First-principles data

B2 RhGa | MS-PBEl | density of states within about 0.2 eV of the Fermi level 0.374 states/eV per atom | mean Fermi velocity 4.876 10⁵ m/s
trigonal Ti$_{6}$O (P$\bar{3}$1m), biaxially strained by +2% in the (11$\bar{2}$0) plane, cell otherwise fixed | HSE06 | density of states within about 0.2 eV of the Fermi level 0.485 states/eV per atom | energy relative to the unstrained cell 12.94 meV/atom | mean in-plane stress, positive in tension 6.623 GPa
tetragonal LiYTe$_{2}$ (P4/mmm) | TPSS | density of states within about 0.2 eV of the Fermi level 0.168 states/eV per atom | mean Fermi velocity 2.704 10⁵ m/s
orthorhombic CaPtPb$_{2}$O$_{6}$ (Cmmm), +1.5% [100] uniaxial strain | LAK (remark: doubtful: the average over energy may be far from the value at the Fermi level itself, and can even change the other way) | density of states within about 0.2 eV of the Fermi level 0.168 states/eV per atom
monoclinic ordered WSi$_{0.75}$Ge$_{0.25}$ (C2/m), at the lattice parameters of Ti$_{4}$Si$_{3}$Ge | OFR2 (remark: doubtful: a control may not isolate what it is meant to, or may not be quite as described) | density of states within about 0.2 eV of the Fermi level 0.718 states/eV per atom
trigonal Ir$_{2}$CuAl$_{6}$ (P$\bar{3}$m1) | TM | density of states within about 0.2 eV of the Fermi level 0.427 states/eV per atom
orthorhombic Ag$_{2}$CuAl$_{3}$ (Cmmm) | HSE06 | density of states within about 0.2 eV of the Fermi level 0.295 states/eV per atom
tetragonal NiAgIn$_{4}$ (P4/mmm) | LDA | density of states within about 0.2 eV of the Fermi level 0.383 states/eV per atom
cubic RbSrMgIn (F$\bar{4}$3m) | optB86b-vdW | density of states within about 0.2 eV of the Fermi level 0.972 states/eV per atom | mean Fermi velocity 4.023 10⁵ m/s
hexagonal Hf$_{4}$AgC$_{2}$S (P$\bar{6}$m2) | HSE06 | density of states within about 0.2 eV of the Fermi level 0.406 states/eV per atom
orthorhombic InBPSb (Pmm2) | MGGAC | density of states within about 0.2 eV of the Fermi level 0.188 states/eV per atom
hexagonal MnMoN$_{2}$ (P6$_{3}$/mmc) | PBEsol (remark: not the ground state) | density of states within about 0.2 eV of the Fermi level 0.699 states/eV per atom | spin polarisation near the Fermi level -6.76 % | largest spin moment on one atom 2.516 μB
orthorhombic MgZr$_{3}$N (Pmmm), -3.6% biaxial strain parallel to (100) | LDA | density of states within about 0.2 eV of the Fermi level 0.532 states/eV per atom | energy relative to the unstrained cell 41.39 meV/atom | mean in-plane stress, positive in tension -10.73 GPa
Sn9Si (R3m) | MS-B86bl | density of states within about 0.2 eV of the Fermi level 0.055 states/eV per atom
orthorhombic Y$_{2}$RuNiZn (Imm2), biaxially strained by +2% in the (001) plane, cell otherwise fixed | r2SCAN | density of states within about 0.2 eV of the Fermi level 0.648 states/eV per atom | energy relative to the unstrained cell 10.19 meV/atom | mean in-plane stress, positive in tension 4.019 GPa
InSn3 (I4/mmm) | AM05 (remark: doubtful) | density of states within about 0.2 eV of the Fermi level 0.423 states/eV per atom